Simulation summary

Crystal, Case, Theory, Remark, Result
amorphous La₂Hf₂O₇ network, "reaction La-O + HF → La-F + H-O of one molecule with one La-O bond, one 2.55 Å bond taken as typical, La (attacked, 8 O neighbours) and O (leaving, 1 Hf and 3 La neighbours at 90°, 102° and 103° to the bond), once reacted", r2SCAN+rVV10, a learned potential made the glass; other bonds change too; the molecule falls apart with no barrier; the attacked bond doesn't fully break, La–O distance (attacked atom to leaving atom) 2.86 Å; distance of the molecule's fluorine atom from the attacked lanthanum atom 2.94 Å; internuclear distance r from the transferred H to the F of the attacking molecule 1.34 Å; r(leaving O···transferred H) 1.01 Å
amorphous LaAlO3, "reaction La-O + HCl → La-Cl + H-O of one molecule with one La-O bond, at one 2.43 Å bond picked as typical, with the attacked La bonded to 8 O, and the leaving O to 4 La at angles of 103°, 105° and 110° to the bond, in the product", r2SCAN+rVV10, a learned potential made the glass; other bonds change too; the molecule falls apart with no barrier; the attacked bond doesn't fully break, La–O distance (attacked atom to leaving atom) 2.59 Å; distance of the molecule's chlorine atom from the attacked lanthanum atom 2.84 Å; internuclear distance r from the transferred H to the Cl of the attacking molecule 2.63 Å; r(leaving O···transferred H) 1.01 Å
amorphous La₂Si₂O₇ network, "reaction La-O + CH3OH → La-OCH3 + H-O of one molecule with one La-O bond, at one 2.74 Å bond picked as typical, with the attacked La bonded to 7 O, and the leaving O to 4 La at angles of 94°, 105° and 133° to the bond, with the molecule beside it, before it reacts", r2SCAN+rVV10, a learned potential made the glass; other bonds change too, La–O distance (attacked atom to leaving atom) 3.63 Å; distance of the molecule's oxygen atom from the attacked lanthanum atom 2.37 Å; internuclear distance r from the transferred H to the O of the attacking molecule 1.19 Å; r(leaving O···transferred H) 3.52 Å